Computed values

tetragonal Ra$_{5}$Hg$_{3}$Sb [I4/mmm, No. 139] / r2SCAN+D4 / magnetic moment 0.00 μ_B/atom
pyrochlore Gd$_{2}$Ge$_{2}$O$_{7}$ / HSE06 / magnetic moment 0.00 μ_B/atom
CsNi2Si2 [I4/mmm] / r2SCAN / magnetic moment 0.00 μ_B/atom
tetragonal Pd$_{4}$AgHg$_{3}$ [P4/mmm, No. 123] / r2SCAN / magnetic moment 0.00 μ_B/atom
orthorhombic TaSbO$_{4}$ [Pnna, No. 52] / r2SCAN / magnetic moment 0.00 μ_B/atom
rhombohedral CaY$_{7}$Si$_{8}$Te$_{24}$ [R3, No. 146] / r2SCAN+rVV10 / magnetic moment 0.00 μ_B/atom
tetragonal UMn$_{2}$Si$_{2}$ [I4/mmm, No. 139] / r2SCAN / magnetic moment 0.00 μ_B/atom
trigonal CdZn$_{2}$Sn$_{3}$O$_{9}$ [P3c1, No. 158] / r2SCAN / magnetic moment 0.00 μ_B/atom
tetragonal MgBeSe$_{2}$ [I-42d, No. 122] / r2SCAN / magnetic moment 0.00 μ_B/atom
orthorhombic HfZrTiSi$_{4}$SbSe [Cmcm, No. 63] / r2SCAN / magnetic moment 0.00 μ_B/atom
orthorhombic TaRh$_{6}$Zn$_{5}$ [Cmmm, No. 65] / r2SCAN / magnetic moment 0.00 μ_B/atom
rhombohedral ScZr$_{3}$C$_{2}$ [R-3m, No. 166] / r2SCAN / magnetic moment 0.00 μ_B/atom
tetragonal Ta$_{2}$ReAu$_{2}$ [I4/mmm, No. 139] / vdW-DF-cx / magnetic moment 0.00 μ_B/atom
hexagonal Sc$_{6}$RuSb$_{2}$ [P-62m, No. 189] / r2SCAN (remark: the magnetic order is undecided) / magnetic moment 0.07 μ_B/atom
orthorhombic Ba$_{2}$Ti$_{5}$O$_{7}$N$_{2}$ [Fmm2, No. 42] / r2SCAN / magnetic moment 0.00 μ_B/atom
triclinic AgZn$_{3}$GaS$_{5}$ [P1, No. 1] / HSE06 / magnetic moment 0.00 μ_B/atom